* AgPd₄Sc (C2/m): DFT-r2SCAN wavelength (dip in reflectance) 400 nm, reflectance (dip in reflectance) 51 %
* Au₃Ba₂Bi₄In (P-4m2): r²SCAN+rVV10 mean interband ε2 from 800 to 2500 nm 23
* CaF₈MnZn₂ (I-4): r²SCAN+U Curie Weiss temperature -0.50 K
* I₆In₂SnTl₂ (C2/m): r²SCAN+rVV10 field gradient Vzz (Tl) 2.55 ×10²¹ V/m², field gradient's asymmetry (Tl) 0.51, field gradient Vzz (In) 0.93 ×10²¹ V/m², field gradient's asymmetry (In) 0.09, quadrupole coupling size (In) 17.3 MHz, highest NQR line (In) 2.88 MHz
* Br₆MnZr (P-31c): r²SCAN+U+rVV10 electrons per atom (filled shells, Mn 3d) 5.2, band centre from the valence band top (filled shells, Mn 3d) -3.05 eV, electrons per atom (filled shells, Zr 4d) 2.5, electrons per atom (filled shells, Br 4p) 5.4, band centre from the valence band top (filled shells, Br 4p) -1.91 eV
* Br₅LiNpRb (C2/c): r²SCAN+rVV10 volume 35 Å³/atom
* CuLi₄Ni₃O₈ (C2/m): r²SCAN+U shifted to the HSE06 gap refractive index at long wavelengths 2.42, electronic permittivity 5.87, refractive index at 589 nm 2.77, birefringence at long wavelengths 0.583, birefringence at 589 nm 0.634, onset of direct absorption at 1 per μm 2.29 eV
* Al₂Ga₂La (I4/mmm): DFT-r2SCAN field gradient Vzz (La) 4.29 ×10²¹ V/m², field gradient's asymmetry (La) 0.00, quadrupole coupling size (La) 21.4 MHz, highest NQR line (La) 4.58 MHz, field gradient Vzz (Ga) 3.14 ×10²¹ V/m², field gradient's asymmetry (Ga) 0.00